{"compound": "Ba3Ge4Te", "space_group": "I4/mcm", "method": "r2SCAN+rVV10", "theoretical direct band gap [eV]": 0.72}